SiO2 (amorphous, surface OH: 4.1 nm⁻²), band of the Si-C stretch of CH2 bonded to C and Si (mixed with the skeletal bend at Si bonded to C, two Cl and O; one mode per cell) at the reacting site before the step O-H* + O-Si(nPr)Cl2* → (O)2Si(nPr)Cl* + HCl (earlier: Si(nPr)Cl3 binds at O-H and loses Cl as HCl), A_cell = 1.5 nm² by DFT-PBEsol (remark: one small patch, and a learned potential made the glass) → mean bond distance of the stretching bonds 1.844 Å